Calculated properties

[r2SCAN] S at the (10-12)[1-210] symmetric tilt grain boundary in hcp Ru, substituting for Ru 1.9 Å from the boundary plane, one solute atom per 0.69 nm² (remark: this method missed its lab check): ΔE_seg (bulk Ru substitutional reference, negative = exothermic segregation) = -0.88 eV